We ran DFT-PBEsol on VRuRh4 (P2/m) and found that its DOS near EF (about ±0.4 eV) is 1.014 states/eV per atom, its Voigt–Reuss–Hill shear modulus is 163.7 GPa, its aggregate Young's modulus Y (VRH) is 413.5 GPa, its Poisson's ratio νH in the Hill approximation is 0.263, its polycrystalline longitudinal sound velocity is 6.594 km s⁻¹ and its shear sound speed (polycrystalline) is 3.740 km s⁻¹.
We ran SOGGA on Ag substituting for Pt in PtAu2Cu4 (I4/mmm) (1 in 4) and found that its DOS near EF (about ±0.4 eV) is 0.331 states/eV per atom.
We ran DFT-PBEsol on a neutral U vacancy defect (v_U) in B2 UAs (32 atoms/cell) and found that its DOS near EF (about ±0.4 eV) is 2.099 states/eV per atom, its spin polarization near the Fermi level is 76.66 %, its total spin moment per cell is 37.63 μ_B and its largest local spin magnetic moment μ_spin is 2.114 μ_B.
We ran TM on a neutral Ag vacancy defect (v_Ag) in trigonal Ni2AgTe3 (P-3m1) (36 atoms/cell) and found that its DOS near EF (about ±0.4 eV) is 0.389 states/eV per atom.
We ran r2SCAN+SOC on T′-La2CuO4 (I4/mmm) and found that its DOS near EF (about ±0.4 eV) is 0.145 states/eV per atom.
When a neutral Mg vacancy in Mg2Zr2Ti (I4/mmm) (65-atom cell) is calculated with hybrid DFT (HSE06), the DOS near EF (about ±0.4 eV) is 0.559 states/eV per atom.
When Zr2Ti5NiSi8 (Pm) is calculated with r2SCAN+rVV10, the DOS near EF (about ±0.4 eV) is 0.502 states/eV per atom.
We ran hybrid DFT (HSE06) on Cd substituting for Au (8-fold site) in Y2Au3Zn4Al (C222) (1 in 9) and found that its DOS near EF (about ±0.4 eV) is 0.389 states/eV per atom.
We ran r2SCAN+SOC on tetragonal ZrPt5Sb (P4/mmm) and found that its DOS near EF (about ±0.4 eV) is 0.429 states/eV per atom.
When a Se-for-S substitution (Se_S) (4-fold site) in rhombohedral MgTi4S8 (R-3m) (Se doping level: 12.5%) is calculated with DFT (r2SCAN), the DOS near EF (about ±0.4 eV) is 0.494 states/eV per atom.
When tetragonal Ba3Pd4Au4 (I-42m) is calculated with optB88-vdW, the DOS near EF (about ±0.4 eV) is 0.300 states/eV per atom.
When a Cd-for-Pd substitution (Cd_Pd) (site 1 of 4) in tetragonal CrPd9Ag2 (P4/mmm) (substitution level 1/18) is calculated with hybrid DFT (HSE06) (remark: not the ground state), the DOS near EF (about ±0.4 eV) is 0.483 states/eV per atom, the spin polarization near the Fermi level is 34.60 % and the largest local spin magnetic moment μ_spin is 3.707 μ_B.
When a Pb-for-Ga substitution (Pb_Ga) in tetragonal Ni2AuGa (P4/mmm) (substitution level 1/8) is calculated with BEEF-vdW (remark: doubtful: the average over energy may be far from the value at the Fermi level itself, and can even change the other way), the DOS near EF (about ±0.4 eV) is 0.454 states/eV per atom.
When cubic RhZn7 (Fm-3m) is calculated with WC, the DOS near EF (about ±0.4 eV) is 0.336 states/eV per atom.
We ran hybrid DFT (HSE06) on a Sb-for-Bi substitution (Sb_Bi) in hexagonal Sc2PBi (P6_3/mmc) (substitution level 1/8) and found that its DOS near EF (about ±0.4 eV) is 0.263 states/eV per atom.
We ran DFT (r2SCAN) on Sc4BBrCl4 (C2/m) and found that its DOS near EF (about ±0.4 eV) is 0.374 states/eV per atom.